Calculated properties

Calculations on a surface Co atom (bonded to H and 9 Co; level with the adsorbate-free surface's top heavy atom; one of 4 alike) beside the adsorbed product of the step H2 → H* + H* (H2 dissociates at a bond to H) on clean Co(0001) (surface coverage 1.19 nm⁻²) with r2SCAN on r2SCAN+rVV10 geometries (remark: the product may have lower forms) yield a net Bader charge of the cobalt atom in the ground state of 0.08 e, a Bader charge on Co in the core-hole state, including the charge of the hole of -0.04 e, a local spin moment m_s(Co) in the ground state of 1.83 Bohr magnetons and a Co local magnetic moment (spin part, with core hole) of 0.49 Bohr magnetons.

With r2SCAN on r2SCAN+rVV10 geometries, we obtain for a Co atom (bonded to N and 3 C, and to 3 Ru of the surface) of intact adsorbed Co(CO)3(NO) on Ru(0001)-(2×2) with 0.25 ML of O in hcp sites (surface coverage 0.99 nm⁻²) a net Bader charge of the cobalt atom in the ground state of 0.68 e, a Bader charge on Co in the core-hole state, including the charge of the hole of 0.50 e and an adsorbate Bader electron gain in the core-hole state (overstates charge transfer) of 0.96.